DFT results

Crystal	Space group	Case	Functional	Remark	Result
elemental silver (Ag)	-	substitutional Ir (Ir_Ag)	DFT-PBEsol	this method missed its lab check	V_rel -3.6 Å³; slope of the defect formation energy versus biaxial strain in the (111) plane (tensile positive) 30 meV/%; ∂E_form/∂ε for [100] uniaxial loading with free lateral relaxation, tensile strain positive 4 meV/%
α-aluminium oxide	R-3c	Pb substitutional on Al (Pb_Al)	r²SCAN with HSE06 band edges	spin-orbit coupling matters here, and is left out; the host's gap may be too narrow; this method missed its lab check	(+1/0) donor level above the valence band 4.11 eV; (+1/0) donor level below the conduction band 4.00 eV; (0/-1) acceptor level above the valence band 4.42 eV; (0/-1) acceptor level below the conduction band 3.69 eV
P63mc GaN containing 1.2×10²¹ cm⁻³ of O_N substitutional defects (2.78% of N sites)	-	without spin-orbit coupling, periodic arrangement of neutral dopant atoms, undoped bulk r2SCAN cell dimensions	LAK on r²SCAN geometries	not checked against measurements	Fermi energy E_F above the conduction-band minimum (CBM) 1.253 eV
isolated Rh atom on a suspended pristine 1H-TaS2 monolayer	-	-	RPBE on rev-vdW-DF2 geometries	not checked against measurements	permeation barrier across the sheet, referenced to the lowest-energy site 2.92 eV